Task: estimate the GGA-PBEsol result for ditantalum silicide in I4/mcm, no. 140.
Answer: formation energy per atom -0.6 eV per atom
In the lab, Ta2Si (I4/mcm) shows a formation enthalpy of -127 kJ/mol (298 K).